Crystal & Space group & Case & Method & Remark & Result & lab value \\
\hline
TaCo$_2$Al$_5$ & I4/mmm & at a pressure of 3 GPa & HSE06 & - & density of states within about 0.2 eV of the Fermi level 0.099 states/eV per atom & - \\
Ti$_2$W$_3$Ni & C2 & - & r2SCAN & - & density of states within about 0.2 eV of the Fermi level 0.822 states/eV per atom & - \\
Ti$_2$Mo$_2$CN & Imm2 & (100) biaxial strain, ε = -3% & optB88-vdW & - & density of states within about 0.2 eV of the Fermi level 0.863 states/eV per atom; energy relative to the unstrained cell 20.05 meV/atom; mean in-plane stress, positive in tension -9.082 GPa & - \\
PbO$_2$ & I4$_1$/amd & (100) biaxial strain, ε = +3% & PBEsol & - & density of states within about 0.2 eV of the Fermi level 0.751 states/eV per atom; energy relative to the unstrained cell 15.61 meV/atom; mean in-plane stress, positive in tension 4.747 GPa & - \\
PdNiGe2 & P21/m & -1.2% uniaxial strain along [001] & PBEsol & - & density of states within about 0.2 eV of the Fermi level 0.322 states/eV per atom; energy relative to the unstrained cell 0.737 meV/atom; uniaxial stress, positive in tension -1.417 GPa & - \\
V$_3$Te$_2$Se$_4$ & Cm & uniaxially strained by +2% along [010], zero transverse strain & r²SCAN+D3(BJ) & - & density of states within about 0.2 eV of the Fermi level 0.483 states/eV per atom; energy relative to the unstrained cell 2.740 meV/atom; uniaxial stress, positive in tension 2.322 GPa & - \\
RuTi$_2$O$_6$ & P312 & (0001) biaxial strain, ε = +0.75% & r2SCAN & - & density of states within about 0.2 eV of the Fermi level 0.304 states/eV per atom; spin polarisation near the Fermi level -99.90 %; largest spin moment on one atom 1.375 μB; energy relative to the unstrained cell 1.211 meV/atom; mean in-plane stress, positive in tension 2.734 GPa & - \\
RuScLi$_{2}$O$_{6}$ & Fm-3m, #225 & - & PBEsol & - & density of states within about 0.2 eV of the Fermi level 0.313 states/eV per atom & - \\
CoRu2Sb & Fm-3m & +3% biaxial strain in the (111) plane, other dimensions held & r²SCAN+rVV10 & - & density of states within about 0.2 eV of the Fermi level 0.919 states/eV per atom; mean Fermi velocity 2.571 10⁵ m/s; spin polarisation near the Fermi level -19.14 %; largest spin moment on one atom 2.037 μB; orbital moment of the most magnetic element 0.104 μB; energy relative to the unstrained cell 39.75 meV/atom & - \\
NiCr$_2$S$_4$ & C2/m & - & WC & - & density of states within about 0.2 eV of the Fermi level 0.484 states/eV per atom; spin polarisation near the Fermi level 42.26 %; largest spin moment on one atom 2.372 μB & ordered moment = 2 μB (monoclinic, for Cr, neutron diffraction) \\
La4AsPTe2 & Pmm2 & - & HSE06 & - & density of states within about 0.2 eV of the Fermi level 0.285 states/eV per atom & - \\
HfAl$_2$Ga$_6$ & P6/mmm & - & PBEsol & doubtful: the k-mesh, or the interpolation on it, may be too coarse & density of states within about 0.2 eV of the Fermi level 0.430 states/eV per atom & - \\
Sc$_5$PdGa$_4$ & P4/mmm & - & HSE06 & - & density of states within about 0.2 eV of the Fermi level 0.300 states/eV per atom; shear modulus (Hill average) 37.74 GPa; Young's modulus (Hill average) 98.87 GPa; elastic constant C11 107.0 GPa; elastic constant C12 83.17 GPa; elastic constant C13 73.00 GPa & - \\
Ni$_3$Ag$_2$In & C2 & at a pressure of 10 GPa & r2SCAN & - & density of states within about 0.2 eV of the Fermi level 0.694 states/eV per atom & - \\
NbTa2Pt2Al4 & C222 & at 4 GPa & rVV10 & - & density of states within about 0.2 eV of the Fermi level 0.818 states/eV per atom & - \\
ZrTa$_3$Pt$_2$Ge$_4$ & Cm & +1% uniaxial strain parallel to [001] & LDA & - & density of states within about 0.2 eV of the Fermi level 0.372 states/eV per atom & - \\